Simulation summary

## the gas-phase dissociation Nb(NtBu)H2⁻ → Nb(NtBu)H⁻ + H
ωB97M-V//ωB97X-D3(BJ) results
remark: not checked against measurements; a ground state's spin is unsure
dissociation energy at 0 K: 3.34 eV